DFT results

Crystal & System & Theory & Remark & Reaction barrier with respect to the adsorbed reactant [eV] & Apparent activation barrier relative to the separated reactants [eV] & Backward barrier from the adsorbed product state [eV] & Effective barrier including desorption, defined as the largest rise from any state to a later state [eV] \\
\hline
glassy HfF$_{4}$ & ligand transfer F* + Al(CH3)3 → CH3* + AlF(CH3)2, which hands CH3 to a top Hf atom (originally bonded to 6 F), 1.39 nm² slab cell & ωB97M-V//r²SCAN+rVV10 & r2SCAN+rVV10 missed its lab check on barriers; a higher saddle may lie on the way; a lower path may exist; one site of one small amorphous model & -0.01 & -1.44 & 0.18 & 1.81 \\